Task: estimate the DFT (r2SCAN) result for TaNi4Au (F-43m).
Answer: PDOS(E_F) of tantalum 5d orbitals per eV per atom of Ta 0.44, PDOS(E_F) of nickel 3d orbitals per eV per atom of Ni 0.74 and PDOS(E_F) of gold 5d orbitals per eV per atom of Au 0.075

Q: What does DFT (r2SCAN) give for Au8Mg2Sn (#71)?
A: The PDOS(E_F) of gold 5d orbitals per eV per atom of Au is 0.068, the PDOS(E_F) of tin 5s orbitals per eV per atom of Sn is 0.14 and the PDOS(E_F) of tin 5p orbitals per eV per atom of Sn is 0.42.

Q: What does DFT (r2SCAN) give for CaPPt3 (#99)?
A: The PDOS(E_F) of calcium 3d orbitals per eV per atom of Ca is 0.25, the PDOS(E_F) of platinum 5d orbitals per eV per atom of Pt is 0.37 and the PDOS(E_F) of phosphorus 3p orbitals per eV per atom of P is 0.47.

Task: estimate the DFT (r2SCAN) result for LaSc3 (#44).
Answer: PDOS(E_F) of lanthanum 5d orbitals per eV per atom of La 0.88, PDOS(E_F) of lanthanum 4f orbitals per eV per atom of La 0.18 and PDOS(E_F) of scandium 3d orbitals per eV per atom of Sc 1.31

Task: estimate the DFT (r2SCAN) result for C2CoTm (#38).
Answer: PDOS(E_F) of thulium 5d orbitals per eV per atom of Tm 0.24, PDOS(E_F) of cobalt 3d orbitals per eV per atom of Co 0.82 and PDOS(E_F) of carbon 2p orbitals per eV per atom of C 0.13

Q: What does DFT (r2SCAN) give for Ba3O7Rh2 (#139)?
A: The PDOS(E_F) of barium 5d orbitals per eV per atom of Ba is 0.074, the PDOS(E_F) of rhodium 4d orbitals per eV per atom of Rh is 1.50 and the PDOS(E_F) of oxygen 2p orbitals per eV per atom of O is 0.33.

Task: estimate the DFT (r2SCAN) result for SrRuGe3 (P63/mmc).
Answer: PDOS(E_F) of strontium 4d orbitals per eV per atom of Sr 0.065, PDOS(E_F) of ruthenium 4d orbitals per eV per atom of Ru 0.34, PDOS(E_F) of germanium 4s orbitals per eV per atom of Ge 0.007 and PDOS(E_F) of germanium 4p orbitals per eV per atom of Ge 0.13

Q: What does DFT (r2SCAN) give for In5Bi (R32)?
A: The PDOS(E_F) of indium 5s orbitals per eV per atom of In is 0.13, the PDOS(E_F) of indium 5p orbitals per eV per atom of In is 0.31, the PDOS(E_F) of bismuth 6s orbitals per eV per atom of Bi is 0.048 and the PDOS(E_F) of bismuth 6p orbitals per eV per atom of Bi is 0.49.

Task: estimate the DFT (r2SCAN) result for La11Fe4Ga9 (Cmmm).
Answer: PDOS(E_F) of lanthanum 5d orbitals per eV per atom of La 0.64, PDOS(E_F) of lanthanum 4f orbitals per eV per atom of La 0.11, PDOS(E_F) of iron 3d orbitals per eV per atom of Fe 1.09, PDOS(E_F) of gallium 4s orbitals per eV per atom of Ga 0.024 and PDOS(E_F) of gallium 4p orbitals per eV per atom of Ga 0.45

Task: estimate the DFT (r2SCAN) result for Ag6Au2Sb (Immm).
Answer: PDOS(E_F) of silver 4d orbitals per eV per atom of Ag 0.044, PDOS(E_F) of gold 5d orbitals per eV per atom of Au 0.069, PDOS(E_F) of antimony 5s orbitals per eV per atom of Sb 0.055 and PDOS(E_F) of antimony 5p orbitals per eV per atom of Sb 0.40

Q: What does DFT (r2SCAN) give for LaMn4Si4Y (#123)?
A: The PDOS(E_F) of lanthanum 5d orbitals per eV per atom of La is 0.99, the PDOS(E_F) of lanthanum 4f orbitals per eV per atom of La is 0.059, the PDOS(E_F) of yttrium 4d orbitals per eV per atom of Y is 0.25, the PDOS(E_F) of manganese 3d orbitals per eV per atom of Mn is 0.68 and the PDOS(E_F) of silicon 3p orbitals per eV per atom of Si is 0.17.

Q: What does DFT (r2SCAN) give for Fe3Ge4IrLa2 (#115)?
A: The PDOS(E_F) of lanthanum 5d orbitals per eV per atom of La is 0.34, the PDOS(E_F) of lanthanum 4f orbitals per eV per atom of La is 0.052, the PDOS(E_F) of iron 3d orbitals per eV per atom of Fe is 0.65, the PDOS(E_F) of iridium 5d orbitals per eV per atom of Ir is 0.40, the PDOS(E_F) of germanium 4s orbitals per eV per atom of Ge is 0.023 and the PDOS(E_F) of germanium 4p orbitals per eV per atom of Ge is 0.11.

Task: estimate the DFT (r2SCAN) result for Ca2Ir3Si5 (#15).
Answer: PDOS(E_F) of calcium 3d orbitals per eV per atom of Ca 0.17, PDOS(E_F) of iridium 5d orbitals per eV per atom of Ir 0.18 and PDOS(E_F) of silicon 3p orbitals per eV per atom of Si 0.17

Q: What does DFT (r2SCAN) give for Zr2FeGa3 (P63/mmc)?
A: The PDOS(E_F) of zirconium 4d orbitals per eV per atom of Zr is 0.82, the PDOS(E_F) of iron 3d orbitals per eV per atom of Fe is 0.85, the PDOS(E_F) of gallium 4s orbitals per eV per atom of Ga is 0.016 and the PDOS(E_F) of gallium 4p orbitals per eV per atom of Ga is 0.11.

Task: estimate the r2SCAN+rVV10 result for Y6Sb2As3Te (C2/m).
Answer: PDOS(E_F) of tellurium 5p orbitals per eV per atom of Te 0.049

Task: estimate the DFT (r2SCAN) result for BCFe2Sc (#63).
Answer: PDOS(E_F) of scandium 3d orbitals per eV per atom of Sc 0.27, PDOS(E_F) of iron 3d orbitals per eV per atom of Fe 0.52, PDOS(E_F) of boron 2p orbitals per eV per atom of B 0.15 and PDOS(E_F) of carbon 2p orbitals per eV per atom of C 0.13

Q: What does DFT (r2SCAN) give for Mn3VZr2 (#194)?
A: The PDOS(E_F) of zirconium 4d orbitals per eV per atom of Zr is 0.66, the PDOS(E_F) of vanadium 3d orbitals per eV per atom of V is 0.65 and the PDOS(E_F) of manganese 3d orbitals per eV per atom of Mn is 0.49.

Task: estimate the DFT (r2SCAN) result for CoCuHf6 (#139).
Answer: PDOS(E_F) of hafnium 5d orbitals per eV per atom of Hf 0.63, PDOS(E_F) of cobalt 3d orbitals per eV per atom of Co 0.18 and PDOS(E_F) of copper 3d orbitals per eV per atom of Cu 0.058

Q: What does DFT (r2SCAN) give for Mg2Ir (Cmcm)?
A: The PDOS(E_F) of iridium 5d orbitals per eV per atom of Ir is 0.25.

Q: What does r2SCAN+rVV10 give for Sb2ScY (#59)?
A: The PDOS(E_F) of yttrium 4d orbitals per eV per atom of Y is 0.17, the PDOS(E_F) of scandium 3d orbitals per eV per atom of Sc is 0.17, the PDOS(E_F) of antimony 5s orbitals per eV per atom of Sb is 0.001 and the PDOS(E_F) of antimony 5p orbitals per eV per atom of Sb is 0.091.

Task: estimate the DFT (r2SCAN) result for Ba2YZn6 (#191).
Answer: PDOS(E_F) of barium 5d orbitals per eV per atom of Ba 1.21, PDOS(E_F) of yttrium 4d orbitals per eV per atom of Y 1.68 and PDOS(E_F) of zinc 3d orbitals per eV per atom of Zn 0.008

Task: estimate the DFT (r2SCAN) result for Mn2CuZn6 (P6/mmm).
Answer: PDOS(E_F) of manganese 3d orbitals per eV per atom of Mn 0.62, PDOS(E_F) of copper 3d orbitals per eV per atom of Cu 0.063 and PDOS(E_F) of zinc 3d orbitals per eV per atom of Zn 0.007

Task: estimate the DFT (r2SCAN) result for Mg2IrSb (P63/mmc).
Answer: PDOS(E_F) of iridium 5d orbitals per eV per atom of Ir 0.24, PDOS(E_F) of antimony 5s orbitals per eV per atom of Sb 0.018 and PDOS(E_F) of antimony 5p orbitals per eV per atom of Sb 0.30

Q: What does DFT (r2SCAN) give for Y3Mg3IrCuAg (P-6)?
A: The PDOS(E_F) of yttrium 4d orbitals per eV per atom of Y is 1.49, the PDOS(E_F) of iridium 5d orbitals per eV per atom of Ir is 0.34, the PDOS(E_F) of copper 3d orbitals per eV per atom of Cu is 0.10 and the PDOS(E_F) of silver 4d orbitals per eV per atom of Ag is 0.053.